With r²SCAN+rVV10, we obtain for Fm-3m HfO2(111) on P-3m1 HfS2(0001), fit 2 a work of interfacial separation of 0.314 J/m², a shortest interfacial contact distance of 2.96 Å and an interface dipole of 0.0248 eV. With r²SCAN+rVV10, we obtain for a film of rhombohedral KErS2 (10-14) on cubic SrTiO3 (110) a work of interfacial separation of 0.781 J/m², a shortest interfacial contact distance of 2.21 Å and an interface dipole of 0.0349 eV. With r²SCAN+rVV10, we obtain for Fm-3m PaAs(100) on Fm-3m BaO(100), fit 2 (remark: this method failed a lab check: work of separation) a work of interfacial separation of 0.886 J/m². Calculations on a film of cubic KTaO3 (110) on orthorhombic Pb3O4 (100) with r²SCAN+rVV10 yield a work of interfacial separation of 1.04 J/m², a shortest interfacial contact distance of 2.01 Å and an interface dipole of 0.331 eV. Calculations on I4/mmm MoSi2(001) on P21/c Co2Al9(001) with r²SCAN+rVV10 yield a work of interfacial separation of 3.34 J/m², a shortest interfacial contact distance of 2.09 Å and a contact potential difference Φ(MoSi2) − Φ(Co2Al9) of 0.211 eV. With r²SCAN+rVV10, we obtain for a film of cubic Si (110) on orthorhombic MoO3 (100) a work of interfacial separation of 1.68 J/m², a shortest interfacial contact distance of 1.63 Å and an interface dipole of -1.61 eV. With r²SCAN+rVV10, we obtain for a film of hexagonal BeO (10-10) on tetragonal TlInSe2 (211), lattice match 2 a work of interfacial separation of 0.635 J/m², a shortest interfacial contact distance of 2.25 Å and an interface dipole of -0.368 eV. With r²SCAN+rVV10, we obtain for a film of fluorite-type NiSi2 (111) on hexagonal WS2 (0001) (remark: this method failed a lab check: work of separation) a work of interfacial separation of 0.390 J/m². Calculations on a film of orthorhombic HfSi2 (010) on tetragonal HfO2 (101), lattice match 4 with r²SCAN+rVV10 (remark: this method failed a lab check: work of separation) yield a work of interfacial separation of 1.59 J/m². With r²SCAN+rVV10, we obtain for the Sr-terminated orthorhombic perovskite-structured SrHfO3 (101)/AgMg (110) interface (remark: this method failed a lab check: a work of adhesion's change between two substrates) a work of separation (WoS) of 0.820 J/m², an interfacial work of adhesion (bounded above by 2γ of the metal) of 0.821 J/m² and a Young–Dupré contact angle of 104 deg. With r²SCAN+rVV10, we obtain for a film of hexagonal Dy (10-10) on tetragonal CaHCl (001) (remark: this method failed a lab check: work of separation) a work of interfacial separation of 0.430 J/m². Calculations on a film of rhombohedral GeTe (11-20) on trigonal BaZnO2 (10-10) with r²SCAN+rVV10 yield a work of interfacial separation of 1.19 J/m², a shortest interfacial contact distance of 1.81 Å and an interface dipole of 1.83 eV.